Simulation summary

1. C3 Ge2 Si1 in Cm, neutral interstitial hydrogen atom (H_i), periodic cell with 36 atoms: PBE+D3(BJ) computed maximum bandgap in the neighbourhood of the Fermi energy 0.420 eV, computed electronic gap between occupied and empty levels 0.000 eV
2. Ga1 In1 Se2 in P3m1, lead substitutional on gallium (PbGa) (site 2 of 2), site fraction 1/8: PBEsol+D3(BJ) (remark: doubtful: the moment doesn't fit the electron count, so bands are partly filled on this k-mesh) total magnetization of the cell 0.556 Bohr magnetons, largest local magnetic moment (spin contribution) 0.124 Bohr magnetons